Computed values

1. (CH3)2NNH2* → N(CH3)2* + NH2* on NH-precovered Ru(0001) (9.8 NH/nm²), lateral cell area: 1.02 nm²: harmonic transition-state theory on r²SCAN+rVV10//rev-vdW-DF2 (remark: the same calculation in rev-vdW-DF2 missed its lab check on clean surfaces' barriers; the layer rearranges into a higher form than its reference, and a lower one may exist; may be too fast, as any rise to the separated fragments isn't counted) log10 kf(200 °C) in s⁻¹ 4.9, log10 kf(300 °C) in s⁻¹ 5.9, log10 kf(400 °C) in s⁻¹ 6.7
2. reaction Ru(acac)3* → Ru(acac)2* + acac* on Al-terminated RuAl(100) precovered with 14.9 Al per nm², 1.61 nm² cell, acac: acetylacetonate: harmonic transition-state theory on rev-vdW-DF2 (remark: this method missed its lab check on clean surfaces' barriers; the layer is metastable; may be too fast, as any rise to the separated fragments isn't counted) log10 kf(200 °C) in s⁻¹ 9.7, log10 kf(300 °C) in s⁻¹ 10.3, log10 kf(400 °C) in s⁻¹ 10.8, log10 of the reactive uptake coefficient per gas-surface collision at T = 300 °C 0.0
3. reaction Ir(MeCp)(cod)* + O* → Ir(MeCp)* + cyclo[CH(O)CH2CH2CHCHCH2CH2CH]* on Ir(100), cod: 1,5-cyclooctadiene: harmonic transition-state theory on optB88-vdW//rev-vdW-DF2 (remark: the same calculation in rev-vdW-DF2 missed its lab check on barriers; the path may rise further; only an estimate, as no saddle converged; further bonds break past the saddle) log10 of the forward rate constant in s⁻¹ at 200 °C, per site at unit coverages -7.5, log10 of the forward rate constant in s⁻¹ at 300 °C, per site at unit coverages -3.7, log10 of the forward rate constant in s⁻¹ at 400 °C, per site at unit coverages -1.0, log10 of the reverse rate constant in s⁻¹ at 300 °C, per site at unit coverages -28.2
4. N2H4* → NH2NH* + H* on Mo(110) precovered with 7.1 CO/nm², lateral cell area: 1.12 nm²: harmonic transition-state theory on optB88-vdW//rev-vdW-DF2 (remark: the same calculation in rev-vdW-DF2 missed its lab check on clean surfaces' barriers) log10 kf(200 °C) in s⁻¹ 4.4, log10 kf(300 °C) in s⁻¹ 6.0, log10 kf(400 °C) in s⁻¹ 7.1, log10 of the reverse rate constant in s⁻¹ at 300 °C, per site at unit coverages -1.3
5. reaction Rh(CH2CHCHCH2)(Cp)* + O* → Rh(CH2CHCCH2)(Cp)* + OH* on Rh(111) precovered with 10.2 O per nm², lateral cell area: 1.57 nm²: harmonic transition-state theory on rev-vdW-DF2 (remark: this method missed its lab check on clean surfaces' barriers; an adsorbate's ring lies on the surface, and has nearly left its metal; the barrier may be too high, as the path starts above the reactants' lowest state; may be too fast, as any rise to the separated fragments isn't counted) log10 of the forward rate constant in s⁻¹ at 200 °C, per site at unit coverages -5.4, log10 of the forward rate constant in s⁻¹ at 300 °C, per site at unit coverages -2.0, log10 of the forward rate constant in s⁻¹ at 400 °C, per site at unit coverages 0.4